DFT results

r2SCAN meta-GGA predicts that Si substituting for Ga in YPt4GaAl2 in R-3m (1 in 4) has a density of states within about 0.4 eV of the Fermi level of 0.228 states/eV per atom.
GGA-PBEsol predicts that Cd substituting for Ti in Ruddlesden–Popper Sr3Ti2O7 in I4/mmm (1 in 8) has a substitution energy of 10.34 eV.